DFT results

We ran r2SCAN meta-GGA on an O atom (bonded to 2 In and 2 Zn; 2.74 Å from the defect) at an O vacancy (charge +2; the missing O was bonded to 4 In and 1 Zn; nearest metals Zn at 2.2 Å, In at 2.5 Å, In at 2.6 Å, In at 2.7 Å and In at 2.8 Å) in amorphous oxide of In and Zn in the atomic ratio 5:1 (remark: such values missed their lab check; a learned potential made the glass) and found that its C_Q(¹⁷O) is -2.66 MHz and its η (EFG) is 0.79.

We ran LC-ωPBE on an N dangling bond (backed by three Ga) near the interface of SiO2 on the polar faces of GaN (0.8 Å into the GaN from interface 2, the N face, (000-1), of GaN against SiO2, total charge 0, reaction: N• + H2 → N-H + H) (remark: one path at one site in one model; the reactants have a lower arrangement; not checked against measurements) and found that its energy barrier from the initial state to the transition state is 0.12 eV and its ΔE_rxn is -0.83 eV.

We ran HSE06-D3(BJ)//r²SCAN+rVV10 with a ωB97M-V cluster correction on the etch step (*O)Si(OH)3 + H2O(g) + H2O(g) → *OH + H2O(g) + Si(OH)4(g) (H2O breaking the last Si-O back bond, with a second H2O as the proton's relay; once the site has reacted with 1 H2O) on (0001)-oriented α-quartz (SiO2) with 9.7 × 10¹⁴ geminal surface hydroxyls per cm² (periodic slab with a lateral area of 1.44 nm²) (remark: r2SCAN+rVV10 missed its lab check on barriers; a higher saddle may lie on the way) and found that its E(TS) − E(adsorbed reactants) is 2.35 eV, its ΔE‡ measured from the separated reactants is 1.23 eV and its ΔE‡_rev (adsorbed products → TS) is 2.18 eV.

When a Zn atom (with a share of the trapped electrons; neighbours O at 1.97, 1.99 and 2.17 Å; nearest metal Ga at 2.66 Å; 1.49 Å from the defect) at an O vacancy (charge 0; the missing O was bonded to 1 Ga and 2 Zn; nearest metals Zn at 1.5 Å, Ga at 1.7 Å, Zn at 1.9 Å, Zn at 3.2 Å and Zn at 3.5 Å) in amorphous InGaZnO4 generated with a cooling rate of 3 K/ps is calculated with HSE06 ΔSCF on r²SCAN geometries (remark: not checked against measurements; a learned potential made the glass), the Zn 2p XPS binding energy shift vs. the mean over Zn atoms in the defect-free film is 0.10 eV.

We ran r²SCAN+rVV10 on the reaction O-H* + HfCpCl3 → O-HfCl3* + CpH (HfCpCl3 = trichloro(cyclopentadienyl)hafnium) on a-Ta2O5 (4.7 OH/nm²) (lateral cell area: 1.27 nm²) (remark: one patch of a glass that a learned potential made; other bonds change too; the slab has a lower form) and found that its q_B(reacting H, TS) from Bader charge analysis is 0.42 e and its q_B(reacting Hf, TS) from Bader charge analysis is 2.54 e.

When the reaction O-H* + HfCp(OMe)3 → O-Hf(C5H5)(OMe)2* + MeOH (HfCp(OMe)3 = (cyclopentadienyl)trimethoxohafnium) on wurtzite CoO(0001) with 5.7 bridging OH per nm² (a model of cobalt's native oxide) (1.40 nm² cell) is calculated with r²SCAN+rVV10, the q_B(reacting H, TS) from Bader charge analysis is 0.61 e and the q_B(reacting Hf, TS) from Bader charge analysis is 2.58 e.

We ran scalar-relativistic r²SCAN on a pair of neutral Li and Re atoms in vacuum (interaction energy as a fraction of the bare internuclear repulsion, lowest state identified) (remark: not checked against measurements; lacks spin-orbit coupling, which matters here) and found that its screening function at an interatomic distance of 1.3 Å is 0.00328, its screening function at an interatomic distance of 1.4 Å is 0.00251, its screening function at an interatomic distance of 1.5 Å is 0.00198, its screening function at an interatomic distance of 1.6 Å is 0.00142, its screening function at an interatomic distance of 1.8 Å is 0.000521 and its screening function at an interatomic distance of 2 Å is -7.3e-05.

We ran B2GP-PLYP-D3(BJ)//ωB97X-D3(BJ) on the gas-phase dissociation GeFI2 → GeFI + I (remark: not checked against measurements) and found that its BDE at 0 K is 0.89 eV.

We ran PBE0-D3(BJ)//ωB97X-D3(BJ) on gaseous TiMeCl⁻ (doublet, anion of: chloro(methyl)titanium) (remark: a ground state's spin is unsure) and found that its quartet–doublet electronic energy gap (E_Q − E_D) is -0.07 eV.

When a shorted capacitor of tetragonal (P4mm) BaTiO3 (001) between Rh-ended RhAl(001) electrodes (16 cation planes thick, ending in TiO2 below and BaO above, CsCl-type RhAl strained to fit the film, abrupt single-domain model, polarized toward the top interface) is calculated with TASK on r²SCAN+rVV10 geometries (remark: not checked against measurements; the electrode is strained by up to 5.7%), the electric field in the film perpendicular to the interfaces (positive in the polarisation direction) is 0.2 MV/cm.

We ran harmonic transition-state theory on RPBE//rev-vdW-DF2 on the reaction SiHN(C(CH3)(NCH3))(CH3)* → Me-amd* + SiH* on Ru(10-11) (Me-amd: N,N'-dimethylacetamidinate) and found that its 200 °C forward rate constant, log10(k/s⁻¹) is 9.9, its 300 °C forward rate constant, log10(k/s⁻¹) is 10.5, its 400 °C forward rate constant, log10(k/s⁻¹) is 10.9 and its log10 k_b (s⁻¹ per site, unit coverages) at 300 °C is 4.7.

When monoclinic (P21/c) ZrO2 with Si on 6.25% of the cation sites and Sn on 6.25% of the cation sites (stress-free, one quasi-random Zr28Si2Sn2O64 cell) is calculated with DFT-LDA (remark: not checked against measurements; a more distorted form of the stress-free monoclinic phase is lower), the shortest lattice parameter of the pseudocubic cell is 5.061 Å, the b_pc (a_pc ≤ b_pc ≤ c_pc) is 5.095 Å and the largest of the three pseudocubic cell lengths is 5.298 Å.

We ran rev-vdW-DF2 on the reaction Ir(acac)(CO)2(g) + 15/4 O2(g) → Ir(s) + 3 CO2(g) + 4 CO(g) + 2 H2(g) + 3/2 H2O(g) (acac: acetylacetonate) (remark: this method missed its lab check, putting depositions too far uphill) and found that its ZPE-uncorrected reaction energy (electronic energies only) is -10.97 eV, its Gibbs free energy change at 200 °C for gaseous reactants and products each at 1 bar is -15.30 eV, its Gibbs free energy change at 300 °C for gaseous reactants and products each at 1 bar is -16.08 eV and its Gibbs free energy change at 400 °C for gaseous reactants and products each at 1 bar is -16.87 eV.

We ran HSE06 hybrid DFT on the tetragonal P42/nmc phase of ZrO2 with V substituting on 12.5% of the cation sublattice, charge-balanced by vacancies on 3.12% of the cation sites (unstressed, disorder represented by a single Zr27V4O64 quasirandom cell) (remark: not checked against measurements; the tetragonal cell is distorted, and is tetragonal only on average) and found that its one third of the trace of the optical dielectric tensor is 4.75.

We ran ωB97M-V/SMD//B3LYP-D4 with no outer waters on the aqueous conversion of [Si(C7H4O3)(OH)3]⁻ (trigonal bipyramidal, singlet, ligand bound by 1 carboxyl O and 1 phenolic O) to [SiO(C7H4O3)(OH)]⁻ (tetrahedral, singlet, ligand bound by 1 carboxyl O and 1 phenolic O) (balanced by liquid water; ligand, in any protonation state: salicylate) (remark: not checked against measurements) and found that its standard free energy change ΔG° at 25 °C is 25.2 kJ mol⁻¹.

When the reaction [C4H9S]* + MoCl5 → Cl* + [C4H9S]MoCl4 at a full inhibitor layer of butanethiol (bound by BuSH + OH* → C4H9S* + H2O; 5.6 per nm²), less one molecule per cell, on Cu2O(100) with 5.6×10¹⁴ cm⁻² bridging OH (copper native oxide model) (lateral cell area: 1.43 nm²) is calculated with rev-vdW-DF2//r²SCAN+rVV10 (remark: not checked against measurements), the net reaction energy with reactants and products at infinite separation is 0.07 eV.